Simulation summary

Calculations on HfZrCTe in P6₃mc, No. 186 with HISS yield a density of electronic states g(E) within roughly 0.4 eV on either side of the Fermi level of 0.207 states/eV per atom.